DFT results

formula & symmetry & method & volume [Å³ per atom] \\
\hline
K2Ag2HfS4 & C222 & r²SCAN+rVV10 & 25.7 \\